GGA-PBEsol predicts that BaAg2TiSe4 (space group I222) has an a-axis length of 6.614 angstrom, a cell parameter along the b axis of 7.488 angstrom, a c-axis lattice parameter of 8.386 angstrom, a theoretical density of 5.731 g/cm3, an average distance from each atom to its closest neighbor of 2.554 angstrom and a shortest Se–neighbor distance in the first coordination shell of 2.400 angstrom.

GGA-PBE gives N₈Si₅Zr (space group Pm, #6) (-0.8% biaxial strain in the (100) plane) an a-axis length of 7.846 angstrom, a cell parameter along the b axis of 2.980 angstrom, a c-axis lattice parameter of 7.818 angstrom, a theoretical density of 3.524 g/cm3, an average distance from each atom to its closest neighbor of 1.757 angstrom and a shortest N–neighbor distance in the first coordination shell of 1.689 angstrom.